With HISS, we obtain for rhombohedral Pb3Sn2S4Se (R3m) a calculated electronic band gap of 0.49 eV.
With hybrid DFT (HSE06), we obtain for trigonal Ti6Al2O (P-3m1) (fixed Ti6In2O cell) a calculated electronic band gap of 0.00 eV.